DFT results

At the BEEF-vdW level, rock salt AgBr shows a longitudinal sound velocity of 2.73 km s⁻¹, a transverse sound velocity of 1.19 km s⁻¹ and a Debye temperature θD of 134 K. Experimentally, AgBr (Fm-3m) has a longitudinal speed of sound of 2.9 km/s and a Debye temperature of 140 K (calorimetric). At the BLYP level, Nb2CAs MAX phase (space group P63/mmc) shows a longitudinal sound velocity of 6.58 km s⁻¹, a transverse sound velocity of 3.79 km s⁻¹ and a Debye temperature θD of 505 K. In the lab, it shows a Debye temperature of 520 K (211 MAX phase, calorimetric).